Formula & Space group & Functional & Y-4d N(E_F) per eV per Y atom & Rh-4d N(E_F) per eV per Rh atom & Pd-4d N(E_F) per eV per Pd atom \\
\hline
Y8RhPd2 & C2/m & r2SCAN & 0.91 & 0.25 & 0.17 \\